Compound; System; Theory; Remark; Result
a-GaZnO (Ga:Zn = 1:1); "Ga atom (neighbours O at 1.85, 1.86, 1.87 and 1.88 Å; nearest metal Zn at 3.00 Å; 4.25 Å from the defect) at an O vacancy (charge +1; the missing O was bonded to 2 Ga and 2 Zn; nearest metals Ga at 1.7 Å, Zn at 2.0 Å, Ga at 2.5 Å, Zn at 2.7 Å and Zn at 2.9 Å)"; LAK on r²SCAN geometries; "a learned potential made the glass; this form is never the stable one in HSE06"; "net s spin on the atom (in its PAW sphere) 0.006 electrons; net p spin on the atom (in its PAW sphere) 0.006 electrons; net d spin on the atom (in its PAW sphere) 0.001 electrons"
the gas-phase reaction Bi(CF3)Cl2 → BiCl2 + CF3; -; PBE0-D3(BJ); not checked against measurements; "bond dissociation enthalpy at 298 K 174.4 kJ/mol; reaction entropy at 298 K and 1 bar 172 J/(mol K)"